Simulation summary

[r2SCAN meta-GGA] ordered PbS0.5Se0.5 (space group P4/nmm, tetragonal), P_S center, 25% P-doped: a-axis lattice constant = 4.274 Å, lattice constant c = 12.17 Å, mean dopant-site bond length (CN = 6) = 2.993 Å, volume change per atom = -1.146 %
[DFT-LDA] ordered HgS0.5Te0.5 (space group P3m1, trigonal): a-axis lattice constant = 4.338 Å, lattice constant c = 7.148 Å, density ρ = 7.995 g/cm³, mean nearest-neighbor separation = 2.594 Å, average distance d_avg from S to the 4 nearest atoms = 2.581 Å
[DFT (PBEsol)] Ti3SiO8 (space group P-4m2, tetragonal), H_O center (next to 2 Ti), 1 of 16 replaced: a-axis lattice constant = 5.726 Å, lattice constant c = 8.141 Å, mean dopant-site bond length (CN = 2) = 1.779 Å, volume change per atom = -0.394 %
[DFT (PBEsol)] Nb3Sb (space group P42/mmc, tetragonal), Ti_Nb center (site 2 of 2), biaxial ε∥ = -1.6% on (001), 16.7% Ti: a-axis lattice constant = 5.151 Å, lattice constant c = 5.269 Å, mean dopant-site bond length (CN = 14) = 3.009 Å, volume change per atom = -0.500 %
[DFT (PBE)] TiCu6Ga (space group P4/mmm), Li substituting for Ga, 1 in 4: a-axis lattice constant = 3.759 Å, lattice constant c = 7.264 Å, mean dopant-site bond length (CN = 12) = 2.605 Å, volume change per atom = -0.551 %
[DFT (PBEsol)] InRu (space group Pm-3m, cubic), Ti_In center, 1 of 16 replaced: a-axis lattice constant = 3.174 Å, mean dopant-site bond length (CN = 8) = 2.705 Å, volume change per atom = -0.802 %
[DFT (PBE)] TiAu4 (space group C2/m, monoclinic), Nb_Ti center, 1 of 6 replaced: a-axis lattice constant = 9.290 Å, unit-cell parameter b = 4.037 Å, lattice constant c = 6.567 Å, mean dopant-site bond length (CN = 12) = 2.903 Å, volume change per atom = 0.445 %
[DFT (PBE)] Ca2SeTe (space group R-3m): a-axis lattice constant = 4.364 Å, lattice constant c = 21.48 Å
[r2SCAN meta-GGA] In2AlN3 (space group P3m1), Ge substituting for N (next to 4 In), 16.7% Ge: a-axis lattice constant = 3.340 Å, lattice constant c = 9.468 Å, mean dopant-site bond length (CN = 4) = 2.890 Å, volume change per atom = 10.15 %
[DFT (PBE)] Zn2Mn3O8 (space group P63mc, hexagonal), Al_Zn center (4-fold site), 1 of 4 replaced: a-axis lattice constant = 5.759 Å, lattice constant c = 9.342 Å, mean dopant-site bond length (CN = 4) = 1.817 Å, volume change per atom = -2.098 %
[DFT (PBEsol)] Sr2FeO3Cl (space group P4/nmm, tetragonal) (remark: not the ground state): a-axis lattice constant = 3.873 Å, lattice constant c = 14.27 Å, density ρ = 4.879 g/cm³, mean nearest-neighbor separation = 2.239 Å, closest atom–atom distance = 1.901 Å; vs experiment: a = 3.92, c = 14.297 Å
[DFT (PBEsol)] Co3Ni3Cd2N2 (space group Pmmm, orthorhombic), O_N center (next to 4 Co and 2 Ni), 25% O-doped: a-axis lattice constant = 3.743 Å, unit-cell parameter b = 3.807 Å, lattice constant c = 7.725 Å, mean dopant-site bond length (CN = 6) = 1.944 Å, volume change per atom = 1.072 %